crystal & space group & case & method & result \\
\hline
cubic boron nitride & No. 216 & Be substituting for B next to the N vacancy, charge +1, spin 1/2, about C3v symmetry, nucleus: Be with 3 N at 1.60 Å, part of the defect, 2.85 Å from the atom with the most spin & HSE06 hybrid DFT & A$_{iso}$(⁹Be) -2.10 MHz; ⁹Be anisotropic hyperfine parameter b (A∥ = a + 2b) -1.61 MHz; ⁹Be nuclear quadrupolar coupling constant C$_Q$ 2.30 MHz; asymmetry parameter of the electric-field-gradient (EFG) tensor 0.00; spin density integrated over the atom's Voronoi cell 0.119 electrons; site-projected net spin of s character (PAW sphere) 0.002 electrons \\
wurtzite GaN & P63mc & Be on Ga's site next to Mn on Ga's site, charge +1, spin 1, about Cs symmetry, nucleus: Be with 3 N at 1.73 Å, part of the defect, 3.43 Å from the atom with the most spin & DD-PBE0 on HSE06 geometries & A$_{iso}$(⁹Be) -0.23 MHz; ⁹Be anisotropic hyperfine parameter b (A∥ = a + 2b) -0.29 MHz; ⁹Be nuclear quadrupolar coupling constant C$_Q$ 1.83 MHz; spin density integrated over the atom's Voronoi cell 0.006 electrons \\
cubic carbon & No. 227 & substitutional Be next to substitutional Be, charge 0, spin 1, about C3v symmetry, nucleus: Be with 6 C at 1.60 to 2.04 Å and 1 Be at 1.86 Å, part of the defect, 3.12 Å from the atom with the most spin & PBEsol on HSE06 geometries & A$_{iso}$(⁹Be) 0.66 MHz; ⁹Be anisotropic hyperfine parameter b (A∥ = a + 2b) 0.54 MHz; ⁹Be nuclear quadrupolar coupling constant C$_Q$ 2.26 MHz; spin density integrated over the atom's Voronoi cell 0.054 electrons \\
4H-silicon carbide & - & Be substituting for C, 4H polytype, charge +3, spin 1/2, on the quasi-cubic site of C, about C1 symmetry, nucleus: Be with 3 C at 1.83 to 1.84 Å and 6 Si at 2.24 to 2.37 Å, part of the defect, 3.9 Å from the atom with the most spin & DD-PBE0 on HSE06 geometries & A$_{iso}$(⁹Be) -12.0 MHz; ⁹Be anisotropic hyperfine parameter b (A∥ = a + 2b) -1.67 MHz; ⁹Be nuclear quadrupolar coupling constant C$_Q$ -0.25 MHz; spin density integrated over the atom's Voronoi cell 0.099 electrons \\